Calculated properties

HSE06 ΔSCF on r2SCAN+rVV10 geometries run on Cl-terminated Si(100)-(2×1) (one Cl per dimer atom), N atom (in C2H6N; bonded to 2 C, and to Si of the surface; N-C 1.46 Å, N-surface Si 1.71 Å) of reacted Sn(NMe2)4 (split into C4H12Cl2N2Sn (with Cl2 from the slab, with no bond to the surface) and 2 × C2H6N (on Si)), θ = 0.85 nm⁻² (remark: not checked against measurements; other products may be lower) finished: N 1s core-level shift relative to N bonded to 2 C and Sn in gas-phase Sn(NMe2)4 = -0.07 eV